Within r2SCAN, the interstitial-substitutional C-S pair (S on the Mo site) in Mo [Im-3m] (108-site cell, 3.69 Å separation, no common host neighbours, C with 6 Mo neighbours) is found to have an excess relaxation volume of the pair over the two separated defects combined of 0.4 Å3, a maximum displacement d_max of the host atoms of 0.39 angstrom, a q_Bader(C) of -1.49 e, a shortest C-Mo interatomic distance of 1.94 angstrom, a q_Bader(S) of -1.03 e and a shortest S-Mo interatomic distance of 2.52 angstrom.

The Ta_Ru-C_i pair in Ru [P63/mmc] (96-site supercell, pair separation 2.12 Å, 4 common host neighbors, C coordinated by 5 Ru) was studied in r2SCAN, where its excess relaxation volume of the pair over the two separated defects combined equals -0.2 Å3, its maximum displacement d_max of the host atoms equals 0.14 angstrom, its q_Bader(Ta) equals 1.45 e, its shortest Ta-Ru interatomic distance equals 2.59 angstrom, its displacement of Ta from the ideal lattice site equals 0.13 angstrom and its q_Bader(C) equals -0.98 e.